Calculated properties

SnTiCsBr$_{6}$ (C2); r²SCAN+U+rVV10; per-atom electron population of the occupied Sn(5p) states 1.5; per-atom electron population of the occupied Br(4p) states 5.5; DOS-weighted average of E − E$_{VBM}$ over occupied Br 4p states -2.44 eV